DFT results

| crystal | functional | valence band step from AlInN2 to AlInAs2 [eV] | conduction band step from AlInN2 to AlInAs2 [eV] |
|---|---|---|---|
| AlInAs2(112) [P-4m2] [zincblende (110)]/AlInN2(100) [Pmc21] [wurtzite (11-20)] heterostructure | r2SCAN+rVV10 with HSE06 band edges | 1.09 | -0.0234 |